First-principles data

PBE0-D3(BJ)/SMD//B3LYP-D4 run on aqueous etching of the Si-P bond in a Si(OH)3-PH2 cluster modelling P-doped silicon by anionic HF2⁻, 3 extra explicit H2O, [etchant] = 1 M, associative alternative to the lowest pathway found (remark: this method missed its lab check) finished: Gibbs energy barrier at 25 °C (largest rise from the reactants or any minimum reached first) = 52.6 kJ/mol
harmonic transition-state theory on r2SCAN+rVV10//rev-vdW-DF2 run on the reaction NiCl2* → NiCl* + Cl* on Ni/Si-terminated NiSi(111) precovered with 7.8 Ni per nm², 1.16 nm² cell (remark: the same calculation in rev-vdW-DF2 missed its lab check on clean surfaces' barriers; it may split as it lands; the barrier may be too high, as the path starts above the reactants' lowest state; the saddle has no imaginary mode on a rigid slab) finished: log10 of the forward rate constant in s⁻¹ (200 °C) = 10.1, log10 of the forward rate constant in s⁻¹ (300 °C) = 10.5, log10 of the forward rate constant in s⁻¹ (400 °C) = 10.8
HISS run on 4H-SiC (P63mc), As on Si's site next to Cl on C's site, on the hexagonal site of C and the hexagonal site of Si, net spin 1 μB at charge +1 and 0 μB at charge 0 (remark: depends on the cell's size; such values missed their lab check) finished: relaxation energy (charge +1, from the geometry of charge 0) = 0.59 eV, Huang Rhys factor (charge +1, from the geometry of charge 0) = 9.2, effective phonon energy (charge +1, along the +1/0 configuration coordinate) = 60 meV, relaxation energy (charge 0, from the geometry of charge +1) = 0.42 eV, Huang Rhys factor (charge 0, from the geometry of charge +1) = 6.2, effective phonon energy (charge 0, along the +1/0 configuration coordinate) = 61 meV
r2SCAN on HSE06 geometries run on bixbyite In2O3, silver atom occupying an indium lattice site (Ag_In), charge +1, spin 1/2, on the In site with 6 O at a mean 2.18 Å, about Ci symmetry, nucleus: In with 6 O at 2.13 to 2.22 Å, 3.87 Å from the atom with the most spin, mean of 2 alike finished: net spin on the atom (in its Voronoi cell) = 0.001 electrons